{"formula": "NbCo2", "sg": "P63/mmc", "case": "(10-10) surface, 8.2 Å film", "xc": "HSE", "magnetic moment [μB/atom]": 1.24}
{"formula": "NiCu2Al2", "case": "(0001) film, about 10 Å thick (on the ordered crystal's own axes), with Mn for the outermost Al", "xc": "GGA-PBEsol", "magnetic moment [μB/atom]": 1.46}
{"formula": "Pt4Ni3Sn", "sg": "I4/mmm", "case": "(100) surface, 3.9 Å film", "xc": "GGA-PBEsol", "magnetic moment [μB/atom]": 0.36}
{"formula": "Ba2SrFeSn2O9", "sg": "P3m1", "xc": "r²SCAN", "magnetic moment [μB/atom]": 0.27}
{"formula": "Ti₃VCo₄", "sg": "P4/mmm, tetragonal", "case": "(110) facet, 6.2 Å film", "xc": "r²SCAN", "remark": "doubtful", "magnetic moment [μB/atom]": 0.13}
{"formula": "LaMn₃Ge₂", "sg": "P6₃/mmc, hexagonal", "xc": "HSE", "magnetic moment [μB/atom]": 1.32}
{"formula": "Ir2BiO6", "sg": "P-31m", "case": "(11-20) surface, 10.6 Å film", "xc": "HSE", "remark": "not the ground state", "magnetic moment [μB/atom]": 0.22}
{"formula": "Mn₂Co₄Au₂N", "sg": "I4/mmm, tetragonal", "xc": "HSE", "magnetic moment [μB/atom]": 1.66}